First-principles data

W3MoSe4Te4 (P-6m2), Sb substituting for Mo, 1 in 4; r²SCAN+rVV10; substitution energy 3.85 eV
A15 Nb3Si (Pm-3n), As substituting for Si, 1 in 8; SevenNet-l3i5 (machine-learned potential); substitution energy -0.01 eV
ordered Ba2.5Sr0.5Mg2 (P4/mmm, tetragonal), calcium substitutional on barium (4-fold site), 1 in 20; PBEsol; substitution energy 0.08 eV
Cu2GeS3 (Imm2, orthorhombic), cadmium substitutional on copper, 1 in 10; PBEsol; substitution energy 0.11 eV
φ-AgIn2, zirconium substitutional on indium, 1 in 16; PET-MAD-S 1.6 (machine-learned potential); substitution energy -0.30 eV
Nb2WAlC2 (P6_3mc, hexagonal), tin substitutional on aluminum, 1 in 8; r2SCAN; substitution energy 0.98 eV
rutile-type NiF2, copper substitutional on nickel, 1 in 8; r²SCAN+rVV10; substitution energy 1.41 eV
Ti3Sn (Pm-3m), Ba substituting for Ti, 1 in 24; PBEsol; substitution energy 2.76 eV
In3Se4 (R-3m, rhombohedral), palladium substitutional on indium (3-fold site), 1 in 12; PET-OMat-S (machine-learned potential) (remark: doubtful: it includes the strain energy of another functional's geometry); substitution energy 0.84 eV
rock-salt BaO (Fm-3m, cubic), cesium substitutional on barium, 1 in 27; HSE06; substitution energy 4.50 eV
Ba2AgAu4Sb3 (C222), Zn substituting for Au (site 3 of 3), 1 in 12; PBEsol; substitution energy 0.43 eV
InPO4 (I4_1/amd, tetragonal), germanium substitutional on indium, 1 in 6; r2SCAN; substitution energy 3.28 eV
BaMg2Zn2Ge2 (R-3m), Si substituting for Ge, 1 in 8; r2SCAN; substitution energy 0.38 eV
Ga3AlN2P2 (Amm2, orthorhombic), mercury substitutional on aluminum, 1 in 4; LDA (remark: doubtful: it includes the strain energy of another functional's geometry); substitution energy 2.83 eV
Ni6In2C (P4/mmm), N substituting for C, 1 in 4; r2SCAN; substitution energy -0.11 eV
Ag3PSe4 (Pmn21), Sb substituting for Ag (site 1 of 2), 1 in 12; r2SCAN; substitution energy 0.72 eV